{"compound": "CsGe3Ir4(001) surface", "space_group": "#123", "method": "r2SCAN+rVV10", "specific surface energy [J/m²]": 0.5}
{"compound": "Ag2Nb(001) surface", "space_group": "#67", "method": "r2SCAN", "specific surface energy [J/m²]": 0.9}
{"compound": "Ag2Br4Cs3F5H4(201) surface", "space_group": "#111", "method": "r2SCAN+rVV10", "remark": "perhaps lowered by a distortion", "specific surface energy [J/m²]": 0.3}
{"compound": "O2RbY(10-17) surface", "space_group": "#166", "method": "r2SCAN+rVV10", "specific surface energy [J/m²]": 0.8}
{"compound": "Mg15HfBeSi15As24P8", "space_group": "P1", "system": "(-122) surface", "method": "r2SCAN", "specific surface energy [J/m²]": 0.8}
{"compound": "Bi6GdGe5SbTe14(010) surface", "space_group": "#8", "method": "r2SCAN+rVV10", "specific surface energy [J/m²]": 0.5}
{"compound": "Li2SrBr4", "space_group": "C2/m", "system": "(100) surface", "method": "r2SCAN", "specific surface energy [J/m²]": 0.1}
{"compound": "pyrochlore Ca2O7Ta2(111) surface", "system": "different surface termination", "method": "r2SCAN+rVV10", "remark": "may be polar", "specific surface energy [J/m²]": 2.4}
{"compound": "O12Rb7Sc6(0001) surface", "space_group": "#189", "method": "r2SCAN+rVV10", "specific surface energy [J/m²]": 0.2}
{"compound": "P2SnZn(0001) surface", "space_group": "#164", "method": "r2SCAN", "specific surface energy [J/m²]": 0.1}
{"compound": "O6SiSr2Zr(311) surface", "space_group": "#225", "method": "r2SCAN", "specific surface energy [J/m²]": 1.3}
{"compound": "FeCoBe2", "space_group": "I4/mmm", "system": "(001) surface", "method": "r2SCAN", "specific surface energy [J/m²]": 2.4}
{"compound": "SrSnAs2", "space_group": "R-3m", "system": "(10-14) surface", "method": "r2SCAN+rVV10", "specific surface energy [J/m²]": 0.5}
{"compound": "CuO8ScW2(010) surface", "space_group": "#15", "method": "r2SCAN", "specific surface energy [J/m²]": 0.6}
{"compound": "Ti2Sn2F15", "space_group": "P1", "system": "(101) surface", "method": "r2SCAN+U+rVV10", "specific surface energy [J/m²]": 0.2}
{"compound": "B23HNb11V(134) surface", "space_group": "#8", "method": "r2SCAN", "specific surface energy [J/m²]": 2.0}
{"compound": "CaLa2O12W2Y2(20-1) surface", "space_group": "#12", "method": "r2SCAN", "specific surface energy [J/m²]": 1.3}
{"compound": "Li2Hg3Cd6SnTe4Se8", "space_group": "P-4", "system": "(110) surface", "method": "r2SCAN+rVV10", "remark": "may be polar", "specific surface energy [J/m²]": 0.4}
{"compound": "Li3N12Ti8(021) surface", "space_group": "#65", "method": "r2SCAN", "specific surface energy [J/m²]": 1.2}
{"compound": "GeIrPt6(211) surface", "space_group": "#225", "method": "r2SCAN", "specific surface energy [J/m²]": 1.6}
{"compound": "IrOsP7Si(100) surface", "space_group": "#4", "method": "r2SCAN", "specific surface energy [J/m²]": 1.6}
{"compound": "Al2Ir4Sb3Ta3(212) surface", "space_group": "#111", "method": "r2SCAN+rVV10", "specific surface energy [J/m²]": 2.1}
{"compound": "Al2As4CdGe(211) surface", "space_group": "#111", "method": "r2SCAN", "specific surface energy [J/m²]": 0.7}
{"compound": "HgMoO4(001) surface", "space_group": "#15", "method": "r2SCAN", "specific surface energy [J/m²]": 0.5}
{"compound": "AuAl", "space_group": "P21/c", "system": "(101) surface", "method": "r2SCAN", "specific surface energy [J/m²]": 1.0}
{"compound": "BaSc2Te4(131) surface", "space_group": "#63", "method": "r2SCAN", "specific surface energy [J/m²]": 0.4}
{"compound": "AlN3SiZn(106) surface", "space_group": "#122", "method": "r2SCAN+rVV10", "specific surface energy [J/m²]": 2.7}
{"compound": "AlSb", "space_group": "Pm-3n", "system": "(110) surface", "method": "r2SCAN+rVV10", "specific surface energy [J/m²]": 0.5}
{"compound": "CoGa5Ti(102) surface", "space_group": "#123", "system": "spin polarisation off", "method": "r2SCAN+rVV10", "specific surface energy [J/m²]": 1.4}
{"compound": "CdTe4TiTl2(100) surface", "space_group": "#121", "method": "r2SCAN+rVV10", "specific surface energy [J/m²]": 0.3}
{"compound": "Ga8As7P", "space_group": "F-43m", "system": "(100) surface", "method": "r2SCAN", "specific surface energy [J/m²]": 1.0}
{"compound": "Ni3Zn9Zr(001) surface", "space_group": "#12", "system": "spin polarisation off", "method": "r2SCAN", "specific surface energy [J/m²]": 1.4}